According to r2SCAN, Li$_{3}$ScSe$_{6}$Ti$_{2}$ in C2/m has a site moments (Sc) of 0.05 μB. According to r2SCAN, La2Pt4BiSb3 in P-4m2 has an absorption of a small sphere in water (400 to 700 nm) of 18 μm²/μm³ and an absorption of a small sphere in water (700 to 1350 nm) of 6.9 μm²/μm³. At the r2SCAN level, Hf2ZrZn in P2/m shows a nearest neighbours (Zr–Zn) of 2.85 Å, a nearest neighbours (Hf–Zn) of 2.88 Å and a nearest neighbours (Hf–Hf) of 3.08 Å. At the r2SCAN level, CuPt$_{3}$Sn$_{4}$Y$_{2}$ in P$\bar{4}$m2 shows a states at the Fermi level per eV per atom of its element (Y 4d) of 0.63, a states at the Fermi level per eV per atom of its element (Pt 5d) of 0.21, a states at the Fermi level per eV per atom of its element (Cu 3d) of 0.11, a states at the Fermi level per eV per atom of its element (Sn 5s) of 0.042 and a states at the Fermi level per eV per atom of its element (Sn 5p) of 0.32. According to r2SCAN, O$_{6}$PbPtSr$_{2}$ in P2$_{1}$/c has an electrons per atom (filled shells, Pb 6s) of 1.0, a band centre from the valence band top (filled shells, Pb 6s) of -7.90 eV, an electrons per atom (filled shells, Pb 6p) of 0.9, a band centre from the valence band top (filled shells, Pb 6p) of -4.51 eV, an electrons per atom (filled shells, Pt 5d) of 7.6 and a band centre from the valence band top (filled shells, Pt 5d) of -3.69 eV. According to r²SCAN+rVV10 shifted to the HSE06 gap, BaCaSe$_{2}$ in P6$_{3}$/mmc has an onset of direct absorption at 1 per μm of 3.36 eV, a calculated onset above band gap of 0.76 eV, an onset of direct absorption at 10 per μm of 3.51 eV, a direct absorption at 589 nm of 0.00 per μm and an efficiency of an ideal solar cell 0.5 μm thick by direct absorption of 1.4 %. According to r2SCAN, TaNbB3 in Cmcm has a formation energy of -0.82 eV/atom. According to r2SCAN, AlHfPd$_{14}$ in P4/mmm has a plasma frequency of 4.13 eV, a rms Fermi velocity of 3.32 ×10⁵ m/s, a resistivity times mean free path of 11.6 ×10⁻¹⁶ Ω m², a lowest plasma frequency of 3.71 eV, a highest plasma frequency of 4.32 eV and a resistivity times mean free path along best axis of 10.9 ×10⁻¹⁶ Ω m². According to r2SCAN, AlF$_{6}$In$_{3}$ in Immm has an energy above hull of 86 meV/atom, a cohesive energy of 4.19 eV/atom and a density of 4.53 g/cm³. At the r2SCAN level, Co$_{2}$PdY$_{3}$ in P4/mmm shows a site moments (Co) of 1.44 μB. According to r²SCAN+rVV10, C8N2F4 in P212121 has a hole mass (along a) of 2.2 m_e and a hole mass (along c) of 8.1 m_e. At the r²SCAN+rVV10 level, Mg$_{3}$Rb$_{2}$S$_{4}$ in Ibam shows an electron effective mass of 0.31 m_e.